Computed values

## Na3AsS4 (space group I-43m)
r2SCAN-L results
ΔH_f: -0.91 eV atom⁻¹

## L10 CdPt
HSE12 results
calculated band-gap energy: 0.00 eV